DFT results

Task: estimate the HSE06 on r²SCAN geometries result for La_i in amorphous ZrSiO₄ (energetically preferred site of each cell, arithmetic mean over cells) (remark: not checked against measurements; a learned potential made the glass; charge or spin leaves the guest in some cells).
Answer: trap level E_t − E_v (3+/2+) 4.06 eV